* a-Al2O3 between two TaN(001) contacts, O atom (bonded to 4 Al at 1.78 to 2.16 Å; 5.2 Å into the amorphous Al2O3 from the electrode's outer plane) in a stack: PBEsol ΔSCF on r²SCAN geometries (remark: atoms' shifts narrowly missed their lab check; one small model of the interface; the stack has a lower, rebuilt form; the oxide's binding energies are probably too high) O 1s core-electron binding energy (CEBE) from the Fermi level, with one-line calibration to experiment 533.14 eV
* hydroxylated wurtzite ZnO(0001), with 5.6 bridging OH per nm², surface O atom (bonded to H and Zn, and to Ta of the adsorbate; donating an H bond to O; 0.4 Å above the adsorbate-free surface's top heavy atom) beside the adsorbed product of the step O-H* + Ta(NMe2)5 → O-Ta(NMe2)4* + HNMe2, coverage 0.92 per nm²: PBEsol ΔSCF on r²SCAN+rVV10 geometries (remark: its lab check passed, but had no case like this; the slab has an unscreened polarization field; the slab's own field lowers the top's lines by roughly 0.2 eV against the substrate's; the product may have lower forms) O 1s binding energy (referenced to the vacuum level of the adsorbate-free surface, calibrated to one measured line) 534.01 eV, oxygen 1s core-electron binding energy shift (ΔCEBE) from the same level in the substrate 0.49 eV
* amorphous HfO2 surface at a coverage of 6.7 OH per nm², surface O atom (bonded to H and Hf, and to Hf of the adsorbate; accepting an H bond from O, donating an H bond to O; 2.5 Å below the adsorbate-free surface's top heavy atom; one of 2 alike) beside the adsorbed product of the step O-H* + O-Hf(NMe2)3* → (O)2Hf(NMe2)2* + HNMe2 (earlier: Hf(NMe2)4 binds at O-H and loses NMe2 as HNMe2), coverage 0.84 per nm²: HSE06 ΔSCF on r²SCAN+rVV10 geometries (remark: its lab check passed, but had no case like this; one small patch, and a learned potential made the glass; the product may have lower forms) O 1s binding energy (referenced to the vacuum level of the adsorbate-free surface, calibrated to one measured line) 535.89 eV, oxygen 1s core-electron binding energy shift (ΔCEBE) from the same level in the substrate 1.54 eV
* Si(100)-(2×1), with one H on each dimer atom, O atom (in C2HCoO2; bonded to C; one of 2 alike) of the adsorbed product of the step Si-H* + CoCp(CO)2 → Si-Co(CO)2* + CpH, coverage 0.85 per nm²: r²SCAN ΔSCF on r²SCAN+rVV10 geometries (remark: its lab check passed, but had no case like this; the product may have lower forms) O 1s binding energy (referenced to the vacuum level of the adsorbate-free surface, calibrated to one measured line) 537.24 eV
* α-cristobalite SiO2(101) with a surface OCH3 density of 4.9 nm⁻², surface O atom (bonded to Si, and to Al of the adsorbate; 1.3 Å below the adsorbate-free surface's top heavy atom) beside reacted AlMe3 (split into C2H6Al (on O) and C2H6 (with CH3 from the slab, with no bond to the surface)), coverage 0.61 per nm²: HSE06 ΔSCF on r²SCAN+rVV10 geometries (remark: its lab check passed, but had no case like this; other products may be lower) O 1s binding energy (referenced to the vacuum level of the adsorbate-free surface, calibrated to one measured line) 535.40 eV, oxygen 1s core-electron binding energy shift (ΔCEBE) from the same level in the substrate -1.40 eV
* amorphous InGaZnO4 with 6.9 OH per nm², surface O atom (bonded to H and Ga, and to Zr of the adsorbate; donating an H bond to O; 1.4 Å below the adsorbate-free surface's top heavy atom) beside the adsorbed product of the step O-Zr(NMe2)3* + H2O → O-Zr(NMe2)2(OH)* + HNMe2 (earlier: Zr(NMe2)4 binds at O-H and loses NMe2 as HNMe2), coverage 0.86 per nm²: PBEsol ΔSCF on r²SCAN+rVV10 geometries (remark: its lab check passed, but had no case like this; one small patch, and a learned potential made the glass; the surface is metastable, as it has a lower form; the product may have lower forms) O 1s binding energy (referenced to the vacuum level of the adsorbate-free surface, calibrated to one measured line) 535.88 eV, oxygen 1s core-electron binding energy shift (ΔCEBE) from the same level in the substrate 1.23 eV
* bare Ir(111), O atom (bonded to N) of intact adsorbed Co(CO)3(NO), coverage 0.98 per nm²: PBEsol ΔSCF on r²SCAN+rVV10 geometries (remark: its lab check passed, but had no case like this; at best metastable, as a reacted form is lower; a charge-transfer final state, so the main line may lie higher) O 1s BE (vs. EF, one-point calibration to experiment) 532.88 eV
* α-Al2O3 (0001) (hydroxylated, bridging OH: 15.3 nm⁻²), surface O atom (bonded to H and 2 Al, and to Al of the adsorbate; donating 2 H bonds to O; 0.1 Å above the adsorbate-free surface's top heavy atom) beside intact adsorbed Al(OMe)3, coverage 0.73 per nm²: r²SCAN ΔSCF on r²SCAN+rVV10 geometries (remark: its lab check passed, but had no case like this) O 1s binding energy (referenced to the vacuum level of the adsorbate-free surface, calibrated to one measured line) 536.82 eV, oxygen 1s core-electron binding energy shift (ΔCEBE) from the same level in the substrate 2.58 eV, initial-state term of ΔEB(O 1s) relative to the substrate line 1.98 eV, core-hole screening contribution to the O 1s BE shift relative to the substrate signal 0.60 eV
* H:Si0.5Ge0.5(100)-(2×1) with both atoms of every dimer singly H-terminated, O atom (in CH3O; bonded to C, and to Si of the surface) of reacted HCHO (turned into CH3O (with H from the slab, on Si)), coverage 0.82 per nm²: r²SCAN ΔSCF on r²SCAN+rVV10 geometries (remark: one random arrangement of the alloy; other products may be lower) O 1s binding energy (referenced to the vacuum level of the adsorbate-free surface, calibrated to one measured line) 536.42 eV
* bare Ta(110), O atom (bonded to H and C, and to 2 Ta of the surface) of intact adsorbed hexafluoroacetylacetone (enol), coverage 0.81 per nm²: PBEsol ΔSCF on r²SCAN+rVV10 geometries (remark: its lab check passed, but had no case like this) O 1s BE (vs. EF, one-point calibration to experiment) 534.26 eV
* bare (-111) surface of monoclinic ZrO2, surface O atom (bonded to 2 Zr, and to Si of the adsorbate; 0.1 Å above the adsorbate-free surface's top heavy atom) beside intact adsorbed SiH(NMe2)3, coverage 0.75 per nm²: HSE06 ΔSCF on r²SCAN+rVV10 geometries (remark: its lab check passed, but had no case like this) O 1s binding energy (referenced to the vacuum level of the adsorbate-free surface, calibrated to one measured line) 535.26 eV, oxygen 1s core-electron binding energy shift (ΔCEBE) from the same level in the substrate 0.08 eV
* bare, unpassivated (111) Cu2O, surface O atom (bonded to Cu, and to C and Ga of the adsorbate; 1.1 Å above the adsorbate-free surface's top heavy atom) beside reacted GaMe3 (split into C2H6Ga (on O) and CH3O (with O from the slab, with no bond to the surface)), coverage 0.81 per nm²: r²SCAN ΔSCF on r²SCAN+rVV10 geometries (remark: its lab check passed, but had no case like this; another termination may be more stable; the surface is metastable, as it has a lower form; includes a rearrangement of the slab; other products may be lower) O 1s binding energy (referenced to the vacuum level of the adsorbate-free surface, calibrated to one measured line) 536.55 eV, oxygen 1s core-electron binding energy shift (ΔCEBE) from the same level in the substrate 0.82 eV, initial-state term of ΔEB(O 1s) relative to the substrate line -0.46 eV, core-hole screening contribution to the O 1s BE shift relative to the substrate signal 1.28 eV
* surface-hydroxylated anatase TiO2(001) (4.7 OH_t/nm²), surface O atom (bonded to Ti, and to Ti of the adsorbate; accepting an H bond from O; level with the adsorbate-free surface's top heavy atom; one of 2 alike) beside the adsorbed product of the step O-H* + O-Ti(C5Me5)(OMe)2* → (O)2Ti(C5Me5)(OMe)* + MeOH (earlier: Ti(C5Me5)(OMe)3 binds at O-H and loses OMe as MeOH), coverage 0.78 per nm²: PBEsol ΔSCF on r²SCAN+rVV10 geometries (remark: its lab check passed, but had no case like this; the real surface's full reconstruction is left out; the product may have lower forms) O 1s binding energy (referenced to the vacuum level of the adsorbate-free surface, calibrated to one measured line) 535.77 eV, oxygen 1s core-electron binding energy shift (ΔCEBE) from the same level in the substrate 0.08 eV
* bare β-Ga2O3 (010) surface, surface O atom (bonded to 2 Ga, and to Al of the adsorbate; 0.4 Å above the adsorbate-free surface's top heavy atom) beside reacted AlCl3 (split into AlCl2 (on Ga and O) and Cl (on Ga)), coverage 0.73 per nm²: HSE06 ΔSCF on r²SCAN+rVV10 geometries (remark: its lab check passed, but had no case like this; the surface is metastable, as it has a lower form; other products may be lower) O 1s binding energy (referenced to the vacuum level of the adsorbate-free surface, calibrated to one measured line) 537.91 eV, oxygen 1s core-electron binding energy shift (ΔCEBE) from the same level in the substrate 1.62 eV
* Ru(0001), with a quarter layer of O in hcp hollows (2×2), O atom (bonded to C and Hf; one of 2 alike) of intact adsorbed Hf(OtBu)4, coverage 0.57 per nm²: r²SCAN ΔSCF on r²SCAN+rVV10 geometries (remark: its lab check passed, but had no case like this; a bond of the surface opens) O 1s BE (vs. EF, one-point calibration to experiment) 530.49 eV
* hydroxylated bixbyite In2O3(111), with 3.4 bridging OH per nm², O atom (in C2H6GaO; bonded to H and Ga; accepting an H bond from O) of the adsorbed product of the step O-GaEt2* + H2O → O-GaEt(OH)* + C2H6 (earlier: GaEt3 binds at O-H and loses Et as C2H6), coverage 0.56 per nm²: HSE06 ΔSCF on r²SCAN+rVV10 geometries (remark: its lab check passed, but had no case like this; the product may have lower forms) O 1s binding energy (referenced to the vacuum level of the adsorbate-free surface, calibrated to one measured line) 535.98 eV, oxygen 1s core-electron binding energy shift (ΔCEBE) from the same level in the substrate 2.16 eV
* Cu(111) (clean surface), O atom (bonded to C and P; one of 3 alike) of intact adsorbed PO(OMe)3, coverage 1.14 per nm²: r²SCAN ΔSCF on r²SCAN+rVV10 geometries (remark: its lab check passed, but had no case like this; the hole is probably overscreened in this small cell; a charge-transfer final state, so the main line may lie higher) O 1s BE (vs. EF, one-point calibration to experiment) 534.33 eV
* (2×1)-reconstructed Ge(100) surface with one Ge–OH and one Ge–H per dimer, all Ge–OH on the same side of the row, surface O atom (bonded to H and Ge, and to Zr of the adsorbate; 0.1 Å above the adsorbate-free surface's top heavy atom) beside reacted ZrCl4 (split into Cl3HOZr (with OH from the slab, on O) and Cl (on Ge)), coverage 0.78 per nm²: HSE06 ΔSCF on r²SCAN+rVV10 geometries (remark: its lab check passed, but had no case like this; other products may be lower) O 1s binding energy (referenced to the vacuum level of the adsorbate-free surface, calibrated to one measured line) 537.01 eV
* clean hexagonal La2O3(0001), surface O atom (bonded to 2 La, and to C of the adsorbate; 0.9 Å above the adsorbate-free surface's top heavy atom) beside intact adsorbed HCOOH, coverage 0.83 per nm²: PBEsol ΔSCF on r²SCAN+rVV10 geometries (remark: its lab check passed, but had no case like this; at best metastable, as a reacted form is lower; a bond of the surface opens; a little less sure, as it converged slowly) O 1s binding energy (referenced to the vacuum level of the adsorbate-free surface, calibrated to one measured line) 535.29 eV
* bare, unpassivated (110) GaAs, O atom (bonded to H and C) of intact adsorbed hexafluoroacetylacetone (enol), coverage 0.74 per nm²: r²SCAN ΔSCF on r²SCAN+rVV10 geometries (remark: its lab check passed, but had no case like this) O 1s binding energy (referenced to the vacuum level of the adsorbate-free surface, calibrated to one measured line) 537.36 eV